V2N [P-31m], O trapped at a vacancy of V, O next to 5 V and 2 N; DFT (r2SCAN); minimum O-V distance: 1.97 Å; minimum O-N distance: 2.42 Å; off-center displacement of O from the vacancy at the nearest ideal V site: 1.94 Å